Ir₃ScB₂ (space group P6/mmm, No. 191) by r²SCAN (remark: the magnetic order is undecided) -> maximum local magnetic moment 0.26 Bohr magnetons, saturation magnetization 0.05 T, absolute DOS spin polarization at EF 25 %, FM stabilisation energy against the most favourable competing order -1 meV per magnetic atom
Pd₂HfCa (space group P4/mmm, No. 123) by r²SCAN -> mean atomic volume 20.2 A^3/atom